DFT results

[HSEsol] InAu2Sb (R-3m), +2.4% uniaxial strain along [1-100]: calculated E_gap = 0.00 eV